Calculated properties

adsorbed N atom on CHC-precovered Ir(211), CHC precoverage 3.7 × 10¹⁴ cm⁻² (1.09 nm² surface supercell) was studied in rev-vdW-DF2 (remark: the search may have missed a lower arrangement of the layer), where its shortest bond from adsorbate N to surface Ir equals 1.92 Å.